First-principles data

amorphous InGaZnO4, O atom (bonded to 4 In; 3.32 Å from the defect) at an O vacancy holding two H (charge 0; as two H on metals; the missing O was bonded to 3 In and 1 Zn; nearest metals In at 2.1 Å, In at 2.3 Å, Zn at 2.3 Å, In at 2.4 Å and Zn at 2.9 Å)
functional: LAK on r2SCAN geometries
remark: such values missed their lab check; a learned potential made the glass; includes a lasting rearrangement of the glass
¹⁷O quadrupolar coupling constant C_Q: 1.79 MHz

CH3C(CH2)(O)C(CH2)CH2 + O → CH3C(CH2)(O)C(CH)CH2 + OH reaction with all species adsorbed on Ru(10-11)
functional: harmonic transition-state theory on optB88-vdW//rev-vdW-DF2
remark: the same calculation in rev-vdW-DF2 missed its lab check on barriers
common logarithm of the rate constant of the forward reaction in s⁻¹ per site, at 200 °C and unit coverages: -3.0
common logarithm of the rate constant of the forward reaction in s⁻¹ per site, at 300 °C and unit coverages: -0.1
common logarithm of the rate constant of the forward reaction in s⁻¹ per site, at 400 °C and unit coverages: 1.9
log10 of the reverse rate coefficient in s⁻¹ per surface site at 300 °C, for unit coverages of the reacting species: 2.5